Calculated properties

When the reaction [C4H11N]* + HfCl4 → [C4H11N]·HfCl4* at a full inhibitor layer of butylamine (bound by BuNH2 → C4H11N*; 1.7 per nm²) on amorphous Si3N4 surface with 4.3 NH2 nm⁻² and 4.3 NH nm⁻² (surface cell area 1.16 nm²) is calculated with optB88-vdW//r2SCAN+rVV10 (remark: not checked against measurements; its edge-sharing tetrahedra may be unusually reactive; one patch of a glass that a learned potential made; the reference layer relaxed to a lower form; the separated products may be too high; the slab has a lower form), the reaction energy (from the separated reactants to the separated products) is 0.81 eV.

We ran RPBE//rev-vdW-DF2 on SiBrCl3(ads) → SiBrCl2(ads) + Cl(ads) on Si-terminated TaSi2(10-12) (remark: not checked against measurements) and found that its reaction energy (each species adsorbed separately) is -0.58 eV.

When the reaction [C4H10O2Si]H* + HfCp(NMe2)3 → [C4H10O2Si]Hf(C5H5)(NMe2)2* + HNMe2 (HfCp(NMe2)3 = (cyclopentadienyl)tris(dimethylamido)hafnium) at a full inhibitor layer of butyltrihydroxysilane (bound by Si(nBu)(OH)3 + H* → SiC4H11O2* + H2O; 2.8 per nm²) on amorphous SiO2 with 4.1×10¹⁴ OH/cm² (surface cell area 1.45 nm²) is calculated with ωB97M-V//r2SCAN+rVV10 (remark: not checked against measurements; one patch of a glass that a learned potential made; the slab has a lower form), the reaction energy (from the separated reactants to the adsorbed products) is -2.02 eV and the reaction energy (from the separated reactants to the separated products) is -1.41 eV.

When the elementary step CH3CH2CH* → CH3CH2C* + H* at the Co/Si-terminated (100) surface of CoSi is calculated with rev-vdW-DF2 (remark: not checked against measurements), the reaction energy (each species adsorbed separately) is 0.22 eV.